Simulation summary

Task: estimate the DFT-r2SCAN result for MgZn2Be3S6 (Pna21).
Answer: E_form -1.19 eV per atom